LuSc3S4F4 (space group I4mm) | PBEsol (remark: doubtful) | one-third of the trace of the high-frequency dielectric tensor: 8.094 | mean long-wavelength refractive index: 2.845
CdZn3Te3S (space group Amm2) | r2SCAN (remark: doubtful) | one-third of the trace of the high-frequency dielectric tensor: 7.274 | mean long-wavelength refractive index: 2.697
ZnHgTi2O6 (space group R3), uniaxial strain ∥ [0001]: +2.4%, transverse dimensions constant | r2SCAN+D3(BJ) | one-third of the trace of the high-frequency dielectric tensor: 5.813 | mean long-wavelength refractive index: 2.411 | signed birefringence (n_ε − n_ω): -0.165
Sr4Ca2P3At3 (space group C2/m) | r2SCAN | one-third of the trace of the high-frequency dielectric tensor: 5.471 | mean long-wavelength refractive index: 2.339
BaSrCdAs2 (space group Cmc21) | PBEsol (remark: doubtful) | one-third of the trace of the high-frequency dielectric tensor: 11.05 | mean long-wavelength refractive index: 3.324
Cs3RbLi2P2 (space group Pm) | PBEsol (remark: doubtful) | one-third of the trace of the high-frequency dielectric tensor: 6.468 | mean long-wavelength refractive index: 2.543
Ca2SnF8 (space group C2/m) | r2SCAN+D3(BJ) | one-third of the trace of the high-frequency dielectric tensor: 2.166 | mean long-wavelength refractive index: 1.472
SrGaAlTe4 (space group P4/nbm) | PBEsol (remark: doubtful) | one-third of the trace of the high-frequency dielectric tensor: 8.970 | mean long-wavelength refractive index: 2.995
CdZn3SeTeS2 (space group Pmm2) | r2SCAN (remark: doubtful) | one-third of the trace of the high-frequency dielectric tensor: 6.357 | mean long-wavelength refractive index: 2.521
CsRb4F5 (space group C2/m) | r2SCAN+D3(BJ) | one-third of the trace of the high-frequency dielectric tensor: 2.095 | mean long-wavelength refractive index: 1.447
ScIn3AlN5 (space group R3m) | r2SCAN+D3(BJ) (remark: doubtful) | one-third of the trace of the high-frequency dielectric tensor: 6.703 | mean long-wavelength refractive index: 2.589
RbAuClF2 (space group C2/m) | r2SCAN | one-third of the trace of the high-frequency dielectric tensor: 2.590 | mean long-wavelength refractive index: 1.609
AgCd2GaS4 (space group I-42m) | r2SCAN | one-third of the trace of the high-frequency dielectric tensor: 5.806 | mean long-wavelength refractive index: 2.410
NaLiMgSe2 (space group I-4m2) | PBEsol | one-third of the trace of the high-frequency dielectric tensor: 4.740 | mean long-wavelength refractive index: 2.177 | signed birefringence (n_ε − n_ω): -0.023
Ga2AlPAs2 (space group Cm) | PBEsol (remark: doubtful) | one-third of the trace of the high-frequency dielectric tensor: 11.23 | mean long-wavelength refractive index: 3.351
LaBiInS4Cl (space group Cm) | r2SCAN | one-third of the trace of the high-frequency dielectric tensor: 7.617 | mean long-wavelength refractive index: 2.760
NaLi2TlI4 (space group Cmmm) | PBEsol | one-third of the trace of the high-frequency dielectric tensor: 4.469 | mean long-wavelength refractive index: 2.114
Rb2Na2HfS4 (space group C222) | PBEsol | one-third of the trace of the high-frequency dielectric tensor: 3.197 | mean long-wavelength refractive index: 1.788
Cs3RbPd2Te4 (space group C2) | r2SCAN+D3(BJ)-ATM (remark: doubtful) | one-third of the trace of the high-frequency dielectric tensor: 6.514 | mean long-wavelength refractive index: 2.552
SrInS2Cl (space group C2/m) | PBEsol | one-third of the trace of the high-frequency dielectric tensor: 4.789 | mean long-wavelength refractive index: 2.188
Y3TaSe7 (space group Cmcm) | r2SCAN+D3(BJ) (remark: doubtful) | one-third of the trace of the high-frequency dielectric tensor: 11.19 | mean long-wavelength refractive index: 3.345
CsRb4AgO2Te (space group P4/mmm) | PBEsol | one-third of the trace of the high-frequency dielectric tensor: 3.605 | mean long-wavelength refractive index: 1.899
Mg6Te5S (space group P31m) | PBEsol | one-third of the trace of the high-frequency dielectric tensor: 5.449 | directionally averaged lattice thermal conductivity κ_L at 300 K: 4.852 W/(m K) | κ_ph(300 K) perpendicular to the c axis: 4.724 W/(m K) | c-axis lattice thermal conductivity at 300 K: 5.108 W/(m K) | directionally averaged lattice thermal conductivity at 300 K without isotope scattering: 4.985 W/(m K) | mean long-wavelength refractive index: 2.334
Sr2CN2F2 (space group P-3m1) | LDA | one-third of the trace of the high-frequency dielectric tensor: 2.701 | mean long-wavelength refractive index: 1.644 | signed birefringence (n_ε − n_ω): 0.195